Calculated properties

Mn₂Pd₂PtCu₂ in C2/m, #12 / r²SCAN / ρ × λ (worst axis): 31.0 ×10⁻¹⁶ Ω m²